First-principles data

At the DFT-r2SCAN level, CaDy3Mn4B16 in Pm shows a bulk modulus B0 of 189 GPa. According to DFT-r2SCAN, Be11Si7O22N2 in P1 has a bulk modulus B0 of 189 GPa.